Calculations on GaLi2S4Tl [I-4] (using the Li2TlGaSe4 cell parameters) with r²SCAN yield a mean NN distance of 2.441 angstrom and an average distance from the S site to its 4 nearest neighbors of 2.550 angstrom. Calculations on GaAl3SbAs3 [R3m] (-3.6% uniaxial strain along [1-100]) with HSE yield a volume of 24 Å^3/atom. With rVV10, we obtain for Br4VZn [C2/m] (using the VCdBr4 cell parameters) a calculated band-gap energy of 0.3 eV. Calculations on GeSi3TiV [C2] with GGA-PBEsol yield a longitudinal wave speed cL in a polycrystal of 7.899 km s⁻¹, a transverse wave speed cT in a polycrystalline solid of 4.883 km s⁻¹ and an elastic Debye temperature θD of 673.1 K. Calculations on BiLiSr [P4/nmm] with GGA-PBEsol yield a ΔEf of -0.9 eV/atom. Calculations on ZnCu2SiS4 [Pmn21] with GGA-PBEsol yield a calculated smallest direct gap of 1.355 eV. As measured, ZnCu2SiS4 (Pmn21) has a smallest direct gap of 3.39 eV (wurtz-stannite, single crystal, E perpendicular to c, extrapolated to 0 K, piezoreflectance). With HSE, we obtain for Ba3OS2 [P-3m1] a calculated band-gap energy of 3.1 eV. Calculations on Cl6CsNa2Y [R3] with PET-OMAD-S (machine-learned potential) yield a min. optical phonon freq. at Γ (imag. as negative) of 59.66 1/cm.